Simulation summary

Crystal & Space group & System & Theory & Result & observed \\
\hline
1T-zirconium(IV) telluride & P$\bar{3}$m1 & wavelength: 705, thickness: 10 & r2SCAN+D4, for the best-conducting or the mean polarisation & photon energy at which the imaginary part of the interband dielectric function reaches 1 (highest-conductivity polarization or polarization average) 0.65 eV & - \\
ZnIn$_2$TeS$_3$ & P2/m & - & r2SCAN+rVV10 & density ρ 4.85 g/cm³; energy relative to competing phases 44 meV atom⁻¹; E$_{coh}$ 3.38 eV per atom & - \\
ZrSn$_3$O$_8$ & Pmmm & - & r2SCAN meta-GGA & volume 12.3 Å³ per atom & - \\
KTlRe$_2$O$_8$ & P2$_1$ & - & HSE06 hybrid DFT & calculated smallest valence-to-conduction band separation at the same k-point 4.65 eV & - \\
CdGe8S & R3m & temperature: 300 & r2SCAN meta-GGA & largest eigenvalue of κ$_{lat}$ (r2SCAN, phonon BTE, T = 300 K) 18.33 W/m-K; direction-averaged phonon thermal conductivity of the isotopically pure crystal at room temperature from the Boltzmann transport equation with r2SCAN 16.15 W/m-K; relative weight of four-phonon processes in the scattering of heat-conducting phonons at room temperature (r2SCAN Boltzmann transport) 11.7 %; κ-weighted median phonon MFP (r2SCAN, BTE, 300 K) 66.8 nm; r2SCAN phonon thermal conductivity in the a direction at room temperature from Boltzmann transport theory 18.33 W/m-K; component of the lattice thermal conductivity tensor along b at room temperature (DFT-r2SCAN, BTE) 18.33 W/m-K & - \\
Mg$_2$ZnS$_3$ & Cmc2$_1$ & - & r2SCAN meta-GGA & maximum thickness-mode coupling k_t² for longitudinal bulk acoustic waves 3.4 %; highest longitudinal piezoelectric charge constant 8.0 pC/N; maximum longitudinal piezoelectric stress coefficient 0.49 C m⁻²; maximum effective transverse piezoelectric coefficient e$_{31}$,f 0.44 C m⁻²; piezoelectric voltage coefficient g$_{33}$ along the direction of its maximum 112.9 mV m/N; highest thin-film figure of merit for energy harvesting (e31,f²/ε) 2.9 GPa & - \\
MgO$_2$ (magnesium dioxide) & Pnnm & - & r2SCAN meta-GGA & density ρ 3.25 g/cm³; energy relative to competing phases 148 meV atom⁻¹; E$_{coh}$ 4.31 eV per atom & MgO2 (Pa-3): density = 3.3 g/cm³, cohesive energy = 303.6 kcal/mol, or 4.388 eV per atom (single crystal, atomization enthalpy at 298.15 K) \\
Sr$_2$GaGeO$_6$ & Fm$\bar{3}$m & (211) surface & r2SCAN+rVV10 & E$_{vac}$ − E$_F$ 6.24 eV & - \\
HfZr2TiO8 & P21 & - & r2SCAN+rVV10 & shear modulus μ 90 GPa; elastic modulus 229 GPa & - \\
RbBiO3 & Pm-3m & - & r2SCAN+rVV10 & calculated energy band gap 0.00 eV & - \\
Pt$_3$Zn$_2$Ga & Pmmm & (111) surface & r2SCAN+rVV10 & E$_{vac}$ − E$_F$ 4.91 eV & - \\
RbTlCu$_2$O$_2$ & P$\bar{4}$m2 & temperature: 300, bands: hse06, carriers: holes, doping: 19 & r2SCAN's bands fitted to HSE06's (with spin-orbit coupling) & input bandgap (HSE06+SOC) 2.02 eV & - \\